Computed values

- antimony-doped zinc blende AlN, 16.7 at.% on the cation sublattice, stress-free, Al<sub>40</sub>Sb<sub>8</sub>N<sub>48</sub> SQS supercell, one configuration: r²SCAN+rVV10 (remark: not checked against measurements) lattice constant a 4.492 Å
- pristine W(110), reaction [C4H7O]* + HfCp(NMe2)3 → NMe2* + [C4H7O]Hf(C5H5)(NMe2)2* (HfCp(NMe2)3 = (cyclopentadienyl)tris(dimethylamido)hafnium) at a full inhibitor layer of butanal (bound by butanal → C4H7O* + ½ H2; 4.0 per nm²), 1.48 nm² surface unit cell: rev-vdW-DF2//r²SCAN+rVV10 (remark: not checked against measurements; from a constrained structure, not a true saddle) transition-state energy relative to the separated reactants 4.09 eV, activation barrier from the adsorbed state 4.64 eV
- a-SiO<sub>2</sub> functionalized with OH at 4.1 groups/nm², surface O atom (bonded to Si, and to W of the adsorbate; 0.5 Å below the adsorbate-free surface's top heavy atom) beside reacted WF6 (split into F5W (on O) and F (on Si)), surface concentration Γ = 0.69 nm⁻²: HSE06 ΔSCF on r²SCAN+rVV10 geometries (remark: its lab check passed, but had no case like this; one small patch, and a learned potential made the glass; the surface is metastable, as it has a lower form; other products may be lower) O 1s binding energy (referenced to the vacuum level of the adsorbate-free surface, calibrated to one measured line) 538.77 eV, O 1s relative binding energy (substrate line set to zero) 0.61 eV
- H-free amorphous silicon oxycarbide with 9 at.% C (Si<sub>42</sub>C<sub>10</sub>O<sub>64</sub> model), one H2 molecule, at one cell's lowest site, centred 3 Å from the nearest atom of the undisturbed glass, closest contacts H to O 2.71 Å and H to O 2.80 Å: PBE0-D3(BJ) on r²SCAN+rVV10 geometries (remark: not checked against measurements; the glass is a bond-switching model) incorporation energy relative to the isolated gas species (negative if bound) -0.16 eV